formula & system & functional & remark & quadrupole coupling C_Q of ¹¹⁵In [MHz] & field-gradient asymmetry η \\
\hline
amorphous InGaZnO4 of low density (4.75 g/cm³) & In atom (bonded to 3 O and 1 H; to 4 O without the defect; 1.77 Å from the defect) at an O vacancy holding one H (charge +1; as H on metal; the missing O was bonded to 1 In, 1 Ga and 1 Zn; nearest metals In at 2.0 Å, Zn at 2.0 Å, Ga at 3.4 Å, In at 3.6 Å and Zn at 4.1 Å) & r²SCAN & such values missed their lab check, which had only other elements; a learned potential made the glass & 373 & 0.49 \\